Computed values

crystal & space group & system & method & WF [eV] \\
\hline
Sc4CoCu3 & P4/mmm & (110) surface, 6.7 Å film & PBEsol & 3.59 \\